DFT results

1. TiVAl₂ (I4/mmm): PET-MAD-S 1.6 (machine-learned potential) cell volume per atom 15 Å^3/atom